Calculated properties

At the PET-OMat-S (machine-learned potential) level, the (010) surface of Hf2VCN2 in Imm2 (4.4 Å film) (remark: not the ground state) shows a surface energy of 1.28 J/m2.